DFT results

Crystal	Space group	Case	Functional	Remark	Result	observed
PbSi<sub>3</sub>C<sub>4</sub>	#156	-	PBEsol+SOC	-	hole mass (harmonic mean over directions) 0.661 m_e	-
Y<sub>2</sub>GeSiO<sub>7</sub>	#6	-	PBE	doubtful	hole mass (harmonic mean over directions) 6.188 m_e	-
zinc-blende GaAs	F-43m	at 3 GPa	LDA	-	hole mass (harmonic mean over directions) 0.065 m_e	GaAs (zincblende, F-43m) at ambient pressure: hole mass 0.45 m_e
KBiZr2O6	Amm2	-	PBE	-	hole mass (harmonic mean over directions) 1.851 m_e	-
KLaTi2O6	Fm-3m	-	PBEsol+U	doubtful	hole mass (harmonic mean over directions) 1.220 m_e	-
ordered Sn<sub>0.25</sub>Si<sub>0.75</sub>O<sub>2</sub>	#10	-1.5% uniaxial strain along [001]	r²SCAN	-	hole mass (harmonic mean over directions) 1.312 m_e; energy relative to the unstrained cell 1.854 meV/atom; uniaxial stress, positive in tension -4.259 GPa	-
HgZn<sub>2</sub>S<sub>3</sub>	#156	-1% biaxial strain in the (0001) plane	r²SCAN	-	hole mass (harmonic mean over directions) 0.455 m_e; energy relative to the unstrained cell 1.632 meV/atom; mean in-plane stress, positive in tension -1.172 GPa	-
SrSnO<sub>2</sub>	#99	-	LDA	doubtful	hole mass (harmonic mean over directions) 0.505 m_e	-
AgZn<sub>2</sub>GaO<sub>4</sub>	#10	+2.4% uniaxial strain along [001]	PBEsol	-	hole mass (harmonic mean over directions) 0.604 m_e; energy relative to the unstrained cell 1.932 meV/atom; uniaxial stress, positive in tension 2.474 GPa	-
Re<sub>3</sub>S<sub>4</sub>Cl	#2	+3% biaxial strain in the (001) plane, other dimensions held	LDA	-	hole mass (harmonic mean over directions) 1.021 m_e	-
InGa<sub>4</sub>YN<sub>6</sub>	#156	-1.5% biaxial strain in the (0001) plane	PBEsol	-	hole mass (harmonic mean over directions) 0.600 m_e; energy relative to the unstrained cell 5.734 meV/atom; mean in-plane stress, positive in tension -4.735 GPa	-
tetragonal Ruddlesden-Popper Sr<sub>3</sub>Hf<sub>2</sub>O<sub>7</sub>	-	-	LAK	-	hole mass (harmonic mean over directions) 1.436 m_e	-
pyrite-type SnO2	Pa-3	-1% biaxial strain in the (111) plane	PBE	doubtful	hole mass (harmonic mean over directions) 2.342 m_e	-
rutile ZnF<sub>2</sub>	-	-	LDA	doubtful	hole mass (harmonic mean over directions) 1.626 m_e	-
ZnGaAlO<sub>4</sub>	#74	-	GLLB-SC	doubtful	hole mass (harmonic mean over directions) 1.597 m_e	-
ordered MgGe<sub>0.5</sub>Si<sub>0.5</sub>N<sub>2</sub>	#4	-	GLLB-SC	-	hole mass (harmonic mean over directions) 1.934 m_e	-